Computed values

- Hf4Nb4ZnIn (space group Cmmm): PET-OMat-S (machine-learned potential) (remark: without LO-TO splitting) highest-frequency Γ mode without LO–TO splitting 217 cm^-1
- InGa3P2As2 (space group R3m), +1.12% [0001]/[1-100] shear strain: r²SCAN (remark: without LO-TO splitting) highest-frequency Γ mode without LO–TO splitting 365 cm^-1